Computed values

TaNbC2 (P3m1) by r2SCAN meta-GGA (remark: doubtful: it includes the strain energy of another functional's geometry) -> ΔH_f -0.58 eV per atom
GePb4 (R-3m) by DFT (PBE) -> ΔH_f 0.24 eV per atom
Cs3Mn2O2F7 (C2/c) by PBE+U -> ΔH_f -2.55 eV per atom
MoIr (P-3m1) by DFT (PBEsol) -> ΔH_f 0.10 eV per atom